Calculated properties

Task: estimate the HISS result for the AlCY (110) surface (Cmcm) (6.5 Å film).
Answer: calculated energy gap 0.00 eV

Task: estimate the LDA result for Br2S2Zr (P-1).
Answer: calculated energy gap 1.22 eV

Q: What does HSE12s give for AuBa2O4 (I4/mmm)?
A: The calculated energy gap is 0.00 eV.

Task: estimate the HSE06 result for the Cu4ScY5 (110) surface (P4/mmm) (7.3 Å film).
Answer: calculated energy gap 0.00 eV

Q: What does r2SCAN give for the CoZnZr (10-10) surface (P-62m) (5.9 Å film)?
A: The calculated energy gap is 0.00 eV.

Task: estimate the r2SCAN result for MnNi6Pd5 (Pmm2).
Answer: calculated energy gap 0.00 eV

Task: estimate the HSE06 result for the Ge2Pd6S (10-10) surface (P-62m) (6.0 Å film).
Answer: calculated energy gap 0.00 eV

Task: estimate the r2SCAN result for Ba3Ge4 (Immm).
Answer: calculated energy gap 0.00 eV

Q: What does HSE06 give for the AsGa3In2Sb4 (010) surface (Imm2) (8.8 Å film)?
A: The calculated energy gap is 0.87 eV.

Task: estimate the HSE06 result for Ba3Bi4Sc2 (C2/m).
Answer: calculated energy gap 0.80 eV

Q: What does PBEsol give for the BeNaP (11-20) surface (P63/mmc) (7.3 Å film)?
A: The calculated energy gap is 1.77 eV.

Task: estimate the WC result for the BeK4P2 (11-20) surface (R-3m) (8.3 Å film) (remark: doubtful: the gap is so narrow that the bands may be crossed or inverted).
Answer: calculated energy gap 0.03 eV

Task: estimate the HISS result for the (10-10) surface of KIBr2 (R-3m) (9.1 Å film).
Answer: calculated energy gap 3.31 eV

Task: estimate the HSE06 result for S2TeZn3 (Cmc21).
Answer: calculated energy gap 2.85 eV

In experiments on BMo (β, Cmcm), the band gap is 0 eV (metallic, no gap).
Task: estimate the r2SCAN+SOC result for BMo (Pnma).
Answer: calculated energy gap 0.00 eV

Task: estimate the mBEEF result for the CuGaO4Sn2 (100) surface (C2/m) (16.9 Å film).
Answer: calculated energy gap 1.40 eV